At the r2SCAN with the coupling to phonons level, Ti2InN [P63/mmc] shows a Sommerfeld coefficient γ in r2SCAN of 7.31 mJ/(mol K²).